Simulation summary

formula; space group; case; theory; remark; result
Sb-doped MgZnO2 (Pmc2₁) with 3.12% of the Zn sites replaced by Sb (6.6×10²⁰ cm⁻³); -; long-range-ordered alloy, q = 0 dopant with periodic images, r2SCAN lattice of the undoped host, site point group m, no SOC; LAK on r2SCAN geometries; "not checked against measurements; another form is close in energy, and other methods may prefer it"; "EF − EC (rigid-band approximation, undoped host at the same electron concentration) 0.740 eV; DOS(EF) of the pristine host under equivalent rigid-band electron doping 1.6e+21 per eV per cm³"
GaAs; -; substitutional zirconium on the gallium site, charge 0, spin 1/2, about D2 symmetry, nucleus: Zr with 4 As at 2.61 Å, part of the defect and with the most spin; HSE06; -; "Voronoi spin population of the atom 0.736 electrons; site-projected net spin of s character (PAW sphere) 0.046 electrons; spin-up minus spin-down p occupation in the atom's PAW sphere -0.003 electrons; integrated d spin density inside the atomic PAW sphere 0.432 electrons"
h-BN; P63/mmc; Mg on B's site next to Mg on B's site, at the measured lattice, charge 0, atom: N with 1 B at 1.46 Å, 1 N at 1.57 Å and 2 Mg at 2.03 to 2.08 Å, 1.0 Å from the defect; r2SCAN; -; "ground-state Bader charge of N -1.44 e; Δq_Bader(N) relative to the pristine bulk 0.78 e"
amorphous indium gallium zinc oxide with an atomic ratio of In:Ga:Zn = 4:1:1; -; "Ga atom (bonded to 4 O; 3.60 Å from the defect) at an O vacancy holding one H (charge +1; as H on metal; the missing O was bonded to 2 In, 1 Ga and 1 Zn; nearest metals Ga at 1.6 Å, Zn at 2.1 Å, In at 2.4 Å, In at 2.5 Å and Ga at 3.2 Å)"; r2SCAN; "such values missed their lab check; a learned potential made the glass; the sign means little, as η is near 1"; "⁷¹Ga C_Q -9.0 MHz; quadrupolar asymmetry parameter ηQ 0.91"
amorphous In-Ga oxide (In:Ga = 1:1); -; Ga atom (bonded to 5 O at 1.85 to 2.10 Å), defect-free, quenched sample 7; HSE06 on r2SCAN geometries; "such values missed their lab check; a learned potential made the glass"; ⁷¹Ga C_Q -18.4 MHz
parallel bilayer ZnI2 (CdI2 prototype) in the laterally shifted AbC BcA stacking; -; stacking order: bottom → top, anions: uppercase; r2SCAN+rVV10; not checked against measurements; "valence-band maximum (VBM) aligned to the vacuum above the slab (at a fraction 0.22 of the Γ→M line) -6.341 eV; layer-resolved VBM weight (layer 1, numbered bottom to top) 50 %; layer-resolved VBM weight (layer 2, numbered bottom to top) 50 %; E_CBM at M w.r.t. the vacuum above the top surface -4.132 eV; share of the CBM partial charge density in layer 1 from the bottom 50 %; share of the CBM partial charge density in layer 2 from the bottom 50 %"
single Pb adatom on clean NiSi(010) (Pnma setting with b as the shortest axis); -; -; transition-state theory on RPBE with r2SCAN+rVV10's prefactor; "the same calculation in r2SCAN+rVV10 missed its lab check on barriers; the thin slab distorts; the surface is metastable, as it has a lower form"; "per-path rate constant for hopping in the lowest-barrier direction at 25 °C 48000 s⁻¹; per-path rate constant for hopping in the lowest-barrier direction at 100 °C 1.5e+06 s⁻¹; per-path rate constant for hopping in the lowest-barrier direction at 250 °C 8.1e+07 s⁻¹; per-path rate constant for hopping in the lowest-barrier direction at 400 °C 7.2e+08 s⁻¹"
MgZn7Se8; F-43m; interstitial Ta, an ordered alloy; DD-RSH-CAM; -; "nearest-neighbour Ta–Se distance, charge state +5 2.39 Å; nearest-neighbour Ta–Se distance, charge state +3 2.66 Å; nearest-neighbour Ta–Se distance, charge state +2 2.75 Å; nearest-neighbour Ta–Zn distance, charge state +1 2.54 Å"
anatase TiO2 with 1 Al for Ti and 1 P for Ti in 16 formula units; -; lowest arrangement found, stress-free, space group P1, the ideal anatase cell's axes a ≤ b; LDA; "the same calculation in r2SCAN+rVV10 missed its lab check; the cell is polar, so this may be a frozen ferroelectric's response"; "frequency of the soft mode polarized along a 269 cm^-1; ratio of the soft-mode dielectric strength to the ionic permittivity along b 0.20; fractional soft-mode contribution to ε_ion along c 0.30"
4H-SiC; P6_3mc; substitutional beryllium on the carbon site, 4H polytype, charge -2, on the C site with 4 Si at 1.89 Å, atom: C with 4 Si at 1.84 to 1.91 Å, 3.1 Å from the defect; PBEsol ΔSCF on r2SCAN geometries; "such values missed their lab check; metastable, as the same atoms form a lower defect"; "C 1s core-level shift relative to the same site in the perfect crystal -0.95 eV; C 1s XPS chemical shift vs. the mean of all carbon sites in the defect-free crystal -0.92 eV"
V_O + N near the interface of a-HfO2 on a-In3GaZn2O8; -; distance from interface 1 into the amorphous In3GaZn2O8: 0.5 Å; HSE06; "one site in one model; a lower structure may be missing; the passivant doesn't stay bonded at the defect; includes a wider rearrangement of the stack; not checked against measurements"; "binding energy with respect to atomic N (positive = exothermic binding) at EF = EV of amorphous In3GaZn2O8 8.04 eV; energy released on binding a free N atom, with the Fermi level at mid-gap of amorphous In3GaZn2O8 4.64 eV"
clean amorphous Al2O3 surface; -; "surface Al atom (bonded to 5 O, and to F of the adsorbate; 0.9 Å below the adsorbate-free surface's top heavy atom) beside reacted WF6 (split into F5W (on Al and O) and F (on Al)), coverage = 0.90/nm2"; r2SCAN on r2SCAN+rVV10 geometries; "one small patch, and a learned potential made the glass; other products may be lower"; "Bader charge on Al in the ground state 2.52 e; net Bader charge of the core-ionized aluminum atom, core-hole charge included 3.00 e"
Cu(P(CH3)3) adsorbed on Al-terminated θ-CuAl2(001) precovered with 10.9 Al per nm²; -; slab cell with a surface area of 1.83 nm²; rev-vdW-DF2; "this method missed its lab check on clean surfaces; the clean surface's cell may differ in width"; ΔE_ads relative to the clean surface (positive = weaker adsorption) -0.47 eV
clean Ru(0001); -; "band of the antisymmetric deformation of CH3 bonded to N (the lower in wavenumber of 2 such; 2 modes per cell) at the reacting site after the step Ti(NMe2)4 → Ti(NMe2)3* + NMe2*, 1.0 nm² per periodic cell"; rev-vdW-DF2; "not checked against measurements; the product may have lower forms"; IR band intensity per simulation cell (electric field along the surface normal) 0.5 km/mol
aqueous cleavage of the Sn-O bond of Sn(OH)3-OIn(OH)2(H2O) (a cluster model of an oxide of In, Ga, Zn or Sn, such as IGZO or ITO) by HF with H3O⁺; -; via initial addition of the incoming ligand to the metal, 1 M etchant as a preformed complex, 3 added explicit waters; r2SCAN-D4/SMD//B3LYP-D4; "this method missed its lab check; the change with temperature is unreliable; the metal has fewer neighbors than in many solids, so may react far more easily than its film; the metal may hold too few waters; ωB97M-V's barriers on metals are below measured ones; forms with a further bridge, which can be much lower, were left out"; log10 of the Eyring rate constant per bond (s⁻¹) at 80 °C and 1 M preassociated etchant 4.9
cubic CaF2; -; substitutional rhenium on the calcium site; HSE06; -; "nearest-neighbour Re–F distance, charge state -2 1.98 Å; off-center displacement of Re (charge state -2) 1.01 Å; nearest-neighbour Re–F distance, charge state -3 2.43 Å; off-center displacement of Re (charge state -3) 0.90 Å; nearest-neighbour Re–F distance, charge state -4 2.77 Å; off-center displacement of Re (charge state -4) 0.92 Å"
the reaction Ni(EtCp)2(g) + 2 SiH2Cl2(g) → NiSi2(s) + 2 cyclo[C(CHCH3)CHCHCHCH](g) + H2(g) + 4 HCl(g); -; -; ωB97M(2) with measured sublimation enthalpies and rev-vdW-DF2's formation energy of the solid; the same calculation in ωB97M-V missed its lab check; ΔH(298 K) of reaction 4.19 eV
bare anatase TiO2(101); -; "Cl atom (bonded to Mo; one of 2 alike) of intact adsorbed MoOCl4, coverage 0.86 per nm²"; r2SCAN+rVV10; "partly dissociated, with a bond stretched by over 18%; at best metastable, as a reacted form is lower"; "bond length d(Cl-Mo) 2.28 Å; vertical distance above the highest heavy atom of the adsorbate-free surface 4.1 Å"
dissociative ionization of the gas-phase tetrahydrofuran adduct NbF5·thf by electron impact into F⁺, neutral NbF4·thf and 2 electrons; -; thf: tetrahydrofuran; r2SCAN-D4//ωB97X-D3(BJ); not checked against measurements; thermochemical onset at 0 K 23.21 eV
Al3Sc; Pm-3m; Nb randomly substituted for Sc, Sc-site fraction 23%, overall site fraction 5.8/100; LDA on PBEsol geometries; -; density of states at the Fermi level 0.36 states/(eV atom)
GaSb (F-43m) at a substitutional P doping level of 5.5×10²⁰ cm⁻³ (Sb-site dopant fraction x = 3.12%); -; ordered doping with neutral centers, lattice parameters constrained to undoped r2SCAN+rVV10 values, excluding spin-orbit coupling; r2SCAN; "the same calculation in HSE06 missed its lab check; other states lie between the host-like edges"; calculated change in the gap between the host-like VBM and CBM on doping -0.054 eV
aqueous [Cu(C9H6NO)(H2O)4]⁺ + e⁻ → [Cu(C9H6NO)(H2O)] + 3 H2O; -; ligand, in any protonation state: 8-hydroxyquinolinate; r2SCAN-D4/SMD//B3LYP-D4 with no outer waters and a literature proton hydration energy; "the same calculation in ωB97M-V/SMD missed its lab check; the method's mean absolute error on like measurements is 0.26 V"; standard redox potential (vs. SHE) -0.13 V
indium gallium oxide (amorphous, 1 In per 2 Ga); -; "O atom (neighbours Ga at 1.88 Å (which has 5 O), Ga at 2.01 Å (6 O), In at 2.17 Å (6 O), In at 2.34 Å (6 O); 2.69 Å from the defect) at an O vacancy (charge +2; the missing O was bonded to 1 In and 2 Ga; nearest metals Ga at 2.1 Å, In at 2.1 Å, Ga at 2.2 Å, Ga at 2.6 Å and Ga at 3.4 Å), broadening width 1 eV, energies corrected to reproduce the experimental peak in ZnO"; r2SCAN with half a core hole; "not checked against measurements; a learned potential made the glass"; "O K-edge XAS peak cross-section (1st of 3 peaks) 1.13 Mb; O K-edge XAS peak cross-section (peak 2 of 3) 0.80 Mb; peak absorption cross section σ_peak at the oxygen K edge (3rd peak out of 3) 0.77 Mb"
ZnSe (F-43m) at a substitutional Cl doping level of 3.4×10²⁰ cm⁻³ (Se-site dopant fraction x = 1.56%); -; periodically doped with neutral impurities, r2SCAN cell parameters from before doping, excluding SOC; TASK on r2SCAN geometries; the same calculation in HSE06 missed its lab check; "absorption-edge blueshift of the pristine host in the rigid-band approximation (RBA) at equivalent electron doping 0.845 eV; electron optical mass (pristine host, rigid-band model, same carrier concentration) 0.321 mₑ; unscreened plasma energy of the undoped host in the rigid-band approximation at the same electron concentration 1.22 eV"
the reaction cyclo[CH2CH2CH2CH2CH2]* → cyclo[CH2CH2CH2CH2CH]* + H* on Al/Cu-terminated η2-CuAl(001) (axes b < c < a); -; -; optB88-vdW//rev-vdW-DF2; not checked against measurements; reaction energy relative to isolated adsorbed species, without coadsorbate interactions -0.18 eV
4-cation-layer (0001) free-standing slab of La2O3 in the hexagonal P-3m1 phase; -; indexing cell 3.9 × 3.9 × 6.1 Å, surface cell 2×2, H2O coverage per face: 1 per 53 Å²; r2SCAN+rVV10; "not checked against measurements; it may have no barrier to the lower form; sensitive to the arrangement of H; only metastable; the k-mesh can miss a band edge"; "IP (average of both sides) 5.05 eV; mean electron affinity of the two faces 1.19 eV; calculated bandgap (counting any surface states) 3.86 eV"
gas-phase abstraction pathway from SiCl(CH3)3 + Br to SiCl(CH2)(CH3)2 + HBr; -; -; PW6B95-D3(BJ)//ωB97X-D3(BJ); -; H(products) − H(reactants) at 298 K 62.0 kJ mol⁻¹
IrO2; P4_2/mnm; palladium interstitial; r2SCAN; -; "Pd Bader charge 0.73 e; Pd magnetic moment 0 Bohr magnetons; Ω_rel 12.7 Å3; shortest palladium-oxygen distance 1.95 Å; shortest palladium-iridium distance 2.43 Å"
W_Ti in a-TiB2; -; site-averaged; RPBE on r2SCAN geometries; "not checked against measurements; a learned potential made the glass; some hops differ from the host atom's; sites were chosen for an easy hop of the host's atom"; "dopant–vacancy pair binding energy, adjacent Ti vacancy, positive if attractive 0.03 eV; Ea(vacancy hop) − Ea(Ti self-hop), from barrier difference minus vacancy binding 0.86 eV"
reaction MoO2(acac)2* → MoO2(CH3C(O)CHC(CH2)O)(acac)* + H* on Mo(321); -; acac: acetylacetonate; r2SCAN+rVV10//rev-vdW-DF2; "the same calculation in rev-vdW-DF2 missed its lab check; the barrier may be far too high, as the path may not begin at the reactant's lowest pose"; forward activation barrier from the adsorbed reactant 0.50 eV
second transition state in the aqueous cleavage of the Ge-Ge bond of GeH-Ge at a corner of a ten-atom cage cut from germanium and capped with H, as on a (111) face (a cluster model of germanium) by water; -; "3 further explicit waters, in pure water, direct path with no adduct; at this point: H transfer"; ωB97M-V/SMD//B3LYP-D4; -; "net atomic charge of the germanium centre from intrinsic atomic orbitals 0.54 e; leaving-germanium IAO charge -0.14 e"
HfZrO4; Pc; yttrium-tungsten pair (Y_Zr–W_Hf), polar orthorhombic phase, Hf and Zr in alternate (001) planes, charge -1, spin 1, about C1 symmetry, nucleus: O with 1 W at 2.05 Å, 1 Hf at 2.14 Å and 1 Zr at 2.16 Å, 2.05 Å from the atom with the most spin; r2SCAN on HSE06 geometries; in a test radical the isotropic part was over 25% off the all-electron value; "¹⁷O hyperfine coupling (Axx + Ayy + Azz)/3 -1.84 MHz; ¹⁷O anisotropic HFCC A_aniso (A∥ = A_iso + 2A_aniso) 1.95 MHz"